{"compound": "aluminium nitride", "system": "yttrium at the aluminum position paired with a missing aluminum atom, charge -2, spin 1/2, about Cs symmetry, nucleus: N with 4 Al at 1.88 to 1.91 Å, 2.88 Å from the atom with the most spin, mean of 2 alike", "method": "r2SCAN on HSE06 geometries", "remark": "in a test radical the isotropic part was over 25% off the all-electron value", "isotropic hyperfine parameter A_iso of ¹⁴N [MHz]": 4.25, "dipolar hyperfine coupling T of ¹⁴N (A∥ = A_iso + 2T) [MHz]": 1.87}
{"compound": "Al₈SbAs₇", "space_group": "#216", "system": "gadolinium at the aluminum position, ordered alloy, 16e site, CN = 4 (As), mean bond 2.48 Å", "method": "DD-RSH-CAM", "shortest Gd–As separation, defect charge 0 [Å]": 2.76, "distance of the Gd atom from the lattice site, charge 0 [Å]": 0.09}
{"compound": "4H-carborundum", "system": "niobium at the silicon position, 4H polytype, charge -1, spin 1, on the quasi-cubic site of Si, about C3v symmetry, nucleus: C with 3 Si at 1.83 to 1.84 Å and 1 Nb at 2.08 Å, 2.08 Å from the atom with the most spin, mean of 3 alike", "method": "HSE06", "isotropic ¹³C hyperfine coupling constant [MHz]": -7.71, "dipolar ¹³C hyperfine coupling constant T (A∥ = a_iso + 2T) [MHz]": 1.16, "Voronoi spin population of the atom [electrons]": 0.053, "s-orbital spin population in the atom's PAW sphere [electrons]": -0.002, "p-projected spin magnetization within the atom's PAW sphere [electrons]": -0.006}
{"compound": "fluorinated monoclinic HfO2(-111), with 18.3 F per nm²", "system": "ligand transfer F* + SiHCl(CH3)2 → H* + SiFCl(CH3)2, which hands H to a top Hf atom (originally bonded to 5 F and 3 O), 1.31 nm² cell", "method": "transition-state theory on HSE06-D3(BJ)//r2SCAN+rVV10", "remark": "r2SCAN+rVV10 missed its lab check on barriers; the products lie above the transition state; the starting site has a lower form; the surface is metastable, as it has a lower form", "log10 r (r in s⁻¹ per free site) from the gas phase at 1 Torr, 150 °C": -5.8, "log10 r (r in s⁻¹ per free site) from the gas phase at 1 Torr, 250 °C": -4.8, "log10 r (r in s⁻¹ per free site) from the gas phase at 1 Torr, 350 °C": -4.1, "log10 of the rate constant (s⁻¹) from the adsorbed state at 150 °C": -1.8, "log10 of the rate constant (s⁻¹) from the adsorbed state at 250 °C": 0.8, "log10 of the rate constant (s⁻¹) from the adsorbed state at 350 °C": 2.5}
{"compound": "RuOF₄(g) + (CH₃)₂NNH₂(g) → RuO(CH₃N(CH₃)NH)F₃(g) + HF(g)", "method": "PW6B95-D3(BJ)//ωB97X-D3(BJ)", "remark": "the same calculation in ωB97M-V missed its lab check on transition metals' reaction enthalpies; spin-contaminated", "ΔH_rxn at 298 K [kJ/mol]": -160.9}
{"compound": "α-cristobalite SiO₂(101) with a surface NH₂ density of 4.9 nm⁻²", "system": "etch step (*O)3Si(NH2) + HF(g) + H2O(g) → (*O)2SiF(NH2) + *OH + H2O(g) (HF breaking the Si-O back bond, with H2O as the proton's relay), lateral cell size: 1.63 nm²", "method": "r2SCAN+rVV10", "remark": "this method missed its lab check on barriers; a lower path may exist; the surface is metastable, as it has a lower form", "ΔE‡ relative to the adsorbed reactants [eV]": 1.46, "transition-state energy minus the sum of the isolated reactant energies [eV]": 0.09, "activation energy of the reverse reaction starting from the adsorbed products [eV]": 0.36}
{"compound": "the reaction SiH2I2* → SiH2I* + I* on Si-terminated tetragonal WSi2(112) precovered with 4.0 N(CH3)2 per nm²", "system": "1.24 nm² cell", "method": "harmonic transition-state theory on RPBE//rev-vdW-DF2", "remark": "the barrier may be too high, as the path starts above the reactants' lowest state; the saddle has no imaginary mode on a rigid slab; the layer rearranges into a higher form than its reference, and a lower one may exist", "log₁₀(k_−1/s⁻¹), reverse step, per site with θ = 1 for each reacting adsorbate, T = 300 °C": -4.8, "log10 of the unblocked reaction probability per gas-surface encounter at 300 °C (no blocking by the layer)": -26.4}
{"compound": "beta-trisilicon tetranitride", "space_group": "#176", "system": "technetium at the silicon position, spin state with total moment 1 μB for defect charge 0 and 0 μB for defect charge -1", "method": "DD-r2SCAN", "charge-state transition level (0/-) referenced to the VBM [eV]": 3.67, "charge-state transition level (0/-) under the CBM [eV]": 3.28}
{"compound": "solid Lu(bipy)(C6H9O2)3 (C6H9O2 has SMILES CCC(=O)C=C(C)[O-])", "system": "P21/c molecular solid, 4 f.u. in each primitive cell, hypothetical packing borrowed from the analogous erbium compound", "method": "r2SCAN-D4//rev-vdW-DF2", "remark": "the same calculation in rev-vdW-DF2 missed its lab check on differences between like compounds", "E_sub (no ZPE or thermal corrections) [kJ/mol]": 195.9, "sublimation enthalpy at 298 K, estimated as the static lattice energy magnitude minus 2RT [kJ/mol]": 191.0, "D4 dispersion contribution to the static sublimation energy [kJ/mol]": 116.2}
{"compound": "F in-diffusion at Si/Ti-terminated Ti₅Si₃(0001)", "system": "5 F adatoms per cell (10.4 per nm²), the least tightly bound one going from its lowest-energy adsorbed state to its lowest-energy absorbed state up to 2.15 Å deep, the rest staying on the surface", "method": "RPBE on rescaled rev-vdW-DF2 geometries", "remark": "not checked against measurements; metastable, as a structure with one of the layer's atoms under the surface lies lower", "overall energy barrier without zero-point correction [eV]": 0.92}
{"compound": "SiBr₂I₂(ads) on Mo₅Si₃(110) with Si termination", "method": "rev-vdW-DF2", "d_min(Si_ads-Si_surf) [Å]": 2.58, "nearest surface Mo distance from adsorbate I [Å]": 2.81, "intramolecular Br–Si bond length of the adsorbed species [Å]": 2.31, "intramolecular Si–I bond length of the adsorbed species [Å]": 2.80}
{"compound": "amorphous gallium zinc oxide with an atomic Ga:Zn ratio of 1:1", "system": "O atom (neighbours Ga at 1.90 Å (which has 4 O), Zn at 1.99 Å (4 O), Zn at 2.15 Å (5 O), Zn at 2.21 Å (4 O); 2.55 Å from the defect) at an O vacancy (charge 0; the missing O was bonded to 2 Ga and 1 Zn; nearest metals Zn at 1.5 Å, Ga at 1.6 Å, Ga at 2.5 Å, Zn at 3.0 Å and Ga at 3.3 Å)", "method": "r2SCAN", "remark": "such values missed their lab check; a learned potential made the glass", "¹⁷O C_Q [MHz]": -4.75, "electric-field-gradient (EFG) asymmetry η": 0.52}
{"compound": "reaction Ru(hfac)2(CO)2* → Ru(CF3C(O)CC(CF3)O)(hfac)(CO)2* + H* on Ru(0001) precovered with 0.6 hfac per nm²", "system": "1.59 nm² cell, hfac: hexafluoroacetylacetonate", "method": "optB88-vdW//rev-vdW-DF2", "remark": "the same calculation in rev-vdW-DF2 missed its lab check on clean surfaces' barriers; any barrier to entering the layer is left out", "E_TS − E(gas-phase reactant) [eV]": -2.60}
{"compound": "baddeleyite (zirconium oxide)", "system": "niobium at the zirconium position paired with scandium at the zirconium position, charge-state-specific ground-state geometry", "method": "HSE06", "remark": "the supercell may bias an open shell's anisotropy; not checked against measurements", "change in defect formation energy at -1.5% volumetric strain under hydrostatic deformation, charge state -1, Fermi level at the VBM [meV]": -29, "change in defect formation energy at +1.5% volumetric strain under hydrostatic deformation, charge state -1, Fermi level at the VBM [meV]": 50, "change in defect formation energy at -2% biaxial strain in the (001) plane for charge state -1, with the Fermi level at the VBM [meV]": 6, "change in defect formation energy at +2% biaxial strain in the (001) plane for charge state -1, with the Fermi level at the VBM [meV]": 29, "ΔE_f (q = -1, E_F = E_VBM) at -1% strain under uniaxial stress along [100] [meV]": 23, "ΔE_f (q = -1, E_F = E_VBM) at +1% strain under uniaxial stress along [100] [meV]": -20}
{"compound": "dissociation of adsorbed N₂H₄ into adsorbed NH₂NH and H on N(CH₃)₂-precovered Mo(110) (2.7 N(CH₃)₂ per nm²)", "system": "periodic surface cell of 1.12 square nanometres", "method": "r2SCAN+rVV10//rev-vdW-DF2", "remark": "not checked against measurements", "ΔE of reaction with adsorbates at infinite separation [eV]": -1.58}
{"compound": "bilayer of ZrSSe (S-Zr-Se from the bottom) sliding from AbC AbC to AbC BcA stacking", "system": "sites labeled bottom to top, uppercase for anions and lowercase for cations", "method": "r2SCAN+rVV10", "remark": "not checked against measurements", "size of the electrostatic potential jump across an isolated ZrSSe layer strained to this lattice [V]": 0.072, "Δ(V_vac,top − V_vac,bottom) [mV]": -51.4, "switchable out-of-plane polarization P_2D (half the absolute change in dipole per area) [pC/m]": 0.227, "binding energy between the layers in AbC AbC stacking [meV/Å²]": 17.25, "sliding energy barrier from AbC AbC stacking [meV per unit cell]": 27.52, "sliding barrier per area out of AbC AbC stacking [meV/Å²]": 2.280}